Computed values

Sr2NiSi3 (P6/mmm) | r²SCAN | formation energy from the elements -0.56 eV per atom
RbGd2CuS4 (No. 63) | r²SCAN+rVV10 | computed Eg 1.19 eV